Calculated properties

| Formula | Symmetry | Case | Functional | Remark | Result |
|---|---|---|---|---|---|
| InN4Sc3 | No. 25 | (001) plane strained biaxially by +3%, remaining dimensions unchanged | r2SCAN | - | strain-induced change in total energy 26.60 meV per atom; average in-plane normal stress (+ tensile, − compressive) 9.688 GPa |
| CdO6Sn2Zn | No. 146 | (10-10) plane strained biaxially by +1.5% | SevenNet-l3i5 (machine-learned potential) | - | strain-induced change in total energy 2.917 meV per atom; average in-plane normal stress (+ tensile, − compressive) 2.245 GPa |
| Ga5P2As3 | I-4m2 | -1.6% biaxial strain in the (001) plane | MACE-MPA-0 (machine-learned potential) | - | strain-induced change in total energy 4.023 meV per atom; average in-plane normal stress (+ tensile, − compressive) -1.792 GPa |
| CO8Si2Sn | No. 5 | (001) plane strained biaxially by -2.25% | MACE-MPA-0 (machine-learned potential) | - | strain-induced change in total energy 2.027 meV per atom; average in-plane normal stress (+ tensile, − compressive) -1.171 GPa |
| Hf3N6Ti2Zr | No. 6 | (001) plane strained biaxially by -1.5% | PET-OMAD-S (machine-learned potential) | - | strain-induced change in total energy 6.236 meV per atom; average in-plane normal stress (+ tensile, − compressive) -6.206 GPa |
| Si3Ge2Sn | P3m1 | +2.25% uniaxial strain along [1-100], other dimensions held | LDA | - | strain-induced change in total energy 4.377 meV per atom; longitudinal stress in uniaxial tension (+) or compression (−) 3.001 GPa |
| briartite (Cu2FeGeS4) | - | +1.6% [001] uniaxial strain, lateral dimensions fixed | SevenNet-0 (machine-learned potential) | not the ground state | strain-induced change in total energy 1.279 meV per atom; longitudinal stress in uniaxial tension (+) or compression (−) 1.368 GPa |
| As4Ga8NP3 | No. 160 | (0001) plane strained biaxially by +0.75% | GFN1-xTB (tight binding) | - | strain-induced change in total energy 1.036 meV per atom; average in-plane normal stress (+ tensile, − compressive) 0.971 GPa |